First-principles data

DFT-r2SCAN run on SrPd2Ga2 (space group P4/nmm, tetragonal), neutral V(Sr) center finished: total magnetic moment change ΔM upon vacancy formation = 0.00 μB
DFT-r2SCAN run on PdCu (space group I41/amd, tetragonal), neutral V(Pd) center finished: total magnetic moment change ΔM upon vacancy formation = 0.00 μB